Simulation summary

formula	system	functional	remark	result
gas-phase reaction AlEt3(CO) → AlEt3 + CO	-	CCSD(T)//PBE0-D3(BJ)	-	bond-breaking enthalpy at 298 K 29.5 kJ mol⁻¹
gas-phase reaction ZnCl(OSiH3) → ZnCl + OSiH3	-	PBE0-D3(BJ)	not checked against measurements	bond-breaking enthalpy at 298 K 404.8 kJ mol⁻¹; entropy of reaction at 298 K and 1 bar 148 J/(mol K)
gas-phase reaction InH2F → InH2 + F	-	ωB97M-V//PBE0-D3(BJ)	not checked against measurements	bond-breaking enthalpy at 298 K 498.4 kJ mol⁻¹; free energy change ΔG for the reaction at 298 K, 1 bar 460 kJ mol⁻¹; free energy change ΔG for the reaction at 500 K, 1 bar 434 kJ mol⁻¹; free energy change ΔG for the reaction at 700 K, 1 bar 408 kJ mol⁻¹
gas-phase reaction SiMe3Br → SiMe2Br + Me	-	r²SCAN-D4//PBE0-D3(BJ)	-	bond-breaking enthalpy at 298 K 354.9 kJ mol⁻¹
gas-phase reaction Mo(PF3)6 → Mo(PF3)5 + PF3	-	r²SCAN-D4//PBE0-D3(BJ)	this method missed its lab check	bond-breaking enthalpy at 298 K 182.4 kJ mol⁻¹
gas-phase reaction MoCl5(NH3) → MoCl5 + NH3	-	PBE0-D3(BJ)	this method missed its lab check	bond-breaking enthalpy at 298 K 102.5 kJ mol⁻¹; entropy of reaction at 298 K and 1 bar 150 J/(mol K)
gas-phase reaction IrCp(CO)(NMe3) → IrCp(NMe3) + CO	-	r²SCAN-D4//PBE0-D3(BJ)	not checked against measurements; a species has a lower, rearranged form	bond-breaking enthalpy at 298 K 301.3 kJ mol⁻¹
gas-phase reaction LaCl2(NHMe) → LaCl2 + NHMe	-	ωB97M(2)//PBE0-D3(BJ)	not checked against measurements	bond-breaking enthalpy at 298 K 386.2 kJ mol⁻¹
gas-phase reaction BCl3(NHMe2) → BCl3 + HNMe2	-	PBE0-D3(BJ)	this method missed its lab check	bond-breaking enthalpy at 298 K 134.1 kJ mol⁻¹; entropy of reaction at 298 K and 1 bar 174 J/(mol K)
gas-phase reaction SiH3I → SiH2I + H	-	CCSD(T)//PBE0-D3(BJ)	-	bond-breaking enthalpy at 298 K 375.5 kJ mol⁻¹
gas-phase reaction InCl3 → InCl2 + Cl	-	PBE0-D3(BJ)	not checked against measurements	bond-breaking enthalpy at 298 K 352.0 kJ mol⁻¹; entropy of reaction at 298 K and 1 bar 141 J/(mol K)
gas-phase reaction ZrCl3 → ZrCl2 + Cl	-	ωB97M-V//PBE0-D3(BJ)	not checked against measurements; a ground state's spin is unsure	bond-breaking enthalpy at 298 K 513.1 kJ mol⁻¹; free energy change ΔG for the reaction at 298 K, 1 bar 473 kJ mol⁻¹; free energy change ΔG for the reaction at 500 K, 1 bar 445 kJ mol⁻¹; free energy change ΔG for the reaction at 700 K, 1 bar 417 kJ mol⁻¹
gas-phase reaction Co(guan)2 → Co(guan) + guan	guan: N,N'-diisopropyl-2-dimethylamidoguanidinato	PBE0-D3(BJ)	not checked against measurements; a ground state's spin is unsure	bond-breaking enthalpy at 298 K 407.3 kJ mol⁻¹; entropy of reaction at 298 K and 1 bar 222 J/(mol K)
the gas-phase reaction BiCl2(OSiMe3) → BiCl2 + OSiMe3	-	r²SCAN-D4//PBE0-D3(BJ)	not checked against measurements	bond-breaking enthalpy at 298 K 309.4 kJ mol⁻¹
gas-phase reaction Ru(tBu-amd)2(CO)2 → Ru(tBu-amd)2(CO) + CO	tBu-amd: N,N'-di-tert-butylacetamidinato	PBE0-D3(BJ)	this method missed its lab check	bond-breaking enthalpy at 298 K 192.3 kJ mol⁻¹; entropy of reaction at 298 K and 1 bar 178 J/(mol K)
gas-phase reaction GaH2Et → GaHEt + H	-	ωB97M-V//PBE0-D3(BJ)	not checked against measurements	bond-breaking enthalpy at 298 K 335.7 kJ mol⁻¹; free energy change ΔG for the reaction at 298 K, 1 bar 302 kJ mol⁻¹; free energy change ΔG for the reaction at 500 K, 1 bar 277 kJ mol⁻¹; free energy change ΔG for the reaction at 700 K, 1 bar 252 kJ mol⁻¹
gas-phase reaction HfCp(NMe2)3 → HfCp(NMe2)2 + NMe2	-	CCSD(T)//PBE0-D3(BJ)	not checked against measurements	bond-breaking enthalpy at 298 K 381.8 kJ mol⁻¹
gas-phase reaction AuF → Au + F	-	PBE0-D3(BJ)	not checked against measurements	bond-breaking enthalpy at 298 K 282.3 kJ mol⁻¹; entropy of reaction at 298 K and 1 bar 97 J/(mol K)
gas-phase reaction AsFCl2 → AsCl2 + F	-	ωB97M(2)//PBE0-D3(BJ)	-	bond-breaking enthalpy at 298 K 441.4 kJ mol⁻¹
the gas-phase reaction SbCl2(OiPr) → SbCl2 + OiPr	-	CCSD(T)//PBE0-D3(BJ)	not checked against measurements	bond-breaking enthalpy at 298 K 320.5 kJ mol⁻¹
the gas-phase reaction Pb(OH)4 → Pb(OH)3 + OH	-	r²SCAN-D4//PBE0-D3(BJ)	not checked against measurements	bond-breaking enthalpy at 298 K 222.3 kJ mol⁻¹
the gas-phase reaction Sc(allyl)3 → Sc(allyl)2 + allyl	-	ωB97M(2)//PBE0-D3(BJ)	not checked against measurements	bond-breaking enthalpy at 298 K 304.3 kJ mol⁻¹
the gas-phase reaction Ga(nPr)3 → Ga(nPr)2 + nPr	-	r²SCAN-D4//PBE0-D3(BJ)	not checked against measurements	bond-breaking enthalpy at 298 K 273.1 kJ mol⁻¹
gas-phase reaction PMe2Cl → PMe2 + Cl	-	r²SCAN-D4//PBE0-D3(BJ)	-	bond-breaking enthalpy at 298 K 348.1 kJ mol⁻¹